DFT results

[HSE06 hybrid DFT] interstitial H near the interface of Al2O3 on In-terminated InAs(001), 7.1 Å into the InAs from interface 1, the upper cation-terminated (001) face of InAs against Al2O3, bonded to 1 As at charge +1, bonded to 1 In at charge -1 (remark: one site in one model; one charge is only metastable; this method missed its lab check): (+1/0) charge transition level above the VBM of InAs = 1.34 eV, conduction band minimum of InAs minus the (+1/0) charge transition level = -1.09 eV, E(+1/0) − EV, with EV of amorphous Al2O3 = 3.70 eV, CTL (+1/0) depth below the a-Al2O3 CBM = 1.74 eV